First-principles data

crystal	space group	method	formation energy from the elements [eV per atom]
LiBaAgSiO4	I-4	r2SCAN meta-GGA	-2.44
LiMg3IrPtGa2	P-4m2	r²SCAN+rVV10	-0.51